DFT results

Crystal; Case; Theory; Remark; Force on the bombarding species [eV/Å]; Distance between the projectile and the nearest S atom [Å]; Projectile depth d below the host's uppermost atom (d < 0 above it) [Å]; E_k(projectile) [eV]
ML MoS2; one impact of a neutral 35 eV Ar atom, incident along the normal, aimed at a point 0.1 Å from the middle of the widest gap between the top atoms, on a line that passes 1.73 Å from S at the top and 1.87 Å from S at the top, slab at 0 K, at the moment of the greatest force on the projectile; r²SCAN molecular dynamics; one trajectory, not a mean; 14.7; 1.96; -0.68; 21.90